Simulation summary

We ran SG4 on BaSrAl4O8 [No. 162] (remark: without LO-TO splitting) and found that its highest optical phonon frequency at Γ is 930 cm⁻¹. When CdSbS2Cl [No. 12] is calculated with MACE-MPA-0 (machine-learned potential) (remark: without LO-TO splitting), the highest optical phonon frequency at Γ is 317 cm⁻¹. When Ti4AuIn3 [No. 123] is calculated with SevenNet-l3i5 (machine-learned potential) (remark: without LO-TO splitting), the highest optical phonon frequency at Γ is 221 cm⁻¹. When MnAl2PbO6 [No. 146] is calculated with DFT-PBEsol (remark: not the ground state; without LO-TO splitting), the highest optical phonon frequency at Γ is 693 cm⁻¹.